Simulation summary

compound & symmetry & system & theory & minimum optical phonon frequency ω$_{min}$ at the Γ point (imaginary modes negative) [cm⁻¹] & mean clamped-ion dielectric constant & zero-frequency electronic refractive index (directional average) \\
\hline
Ba1 Cu2 S2 & I4$_1$/amd & -3% isotropic strain within the (001) plane & r2SCAN meta-GGA & 25.35 & 5.575 & 2.361 \\